Simulation summary

* amorphous InGaZnO$_4$ with 6.9 OH/nm², band of the symmetric Mo-O stretch of O bonded to Mo (one mode per cell) at the reacting site before the step O-MoO2Cl* + H2O → O-MoO2(OH)* + HCl (earlier: MoO2Cl2 binds at O-H and loses Cl as HCl), lateral cell size 1.2 nm²: r2SCAN+rVV10 (remark: one small patch, and a learned potential made the glass) average interatomic distance in the bonds that stretch 1.700 Å, bond-projected interatomic force constant in Cartesian coordinates 45.0 eV/Å²
* H–Ge(100)(2×1) with one Ge–H bond per dimer atom, band of the C-H stretch of CH3 bonded to N (the lower in wavenumber of 2 such; one mode per cell) at the reacting site after the step Ge-H* + Hf(NEtMe)4 → Ge-NEtMe* + HfH(NEtMe)3, lateral cell size 1.3 nm²: GGA-PBEsol (remark: the product may have lower forms) average interatomic distance in the bonds that stretch 1.114 Å
* hydroxyl-terminated monoclinic HfO$_2$(-111) with 2.3 terminal and 2.3 bridged OH per nm², band of the antisymmetric Hf-O stretch of O bonded to two Hf and Mo (one mode per cell) at the reacting site before the step O-MoF5* + H2O → O-MoF4(OH)* + HF (earlier: MoF6 binds at O-H and loses F as HF), lateral cell size 1.3 nm²: rev-vdW-DF2 (remark: other bonds also changed, which the equation doesn't show) average interatomic distance in the bonds that stretch 2.168 Å
* hydroxylated α-cristobalite SiO$_2$(101) (single silanols, 4.9 OH/nm²), band of the O-H stretch of OH bonded to Si (one mode per cell) at the reacting site after the step O-HfCl3* + H → O-HfCl2* + HCl (earlier: HfCl4 binds at O-H and loses Cl as HCl), lateral cell size 1.6 nm²: GGA-PBEsol (remark: the product may have lower forms) average interatomic distance in the bonds that stretch 0.972 Å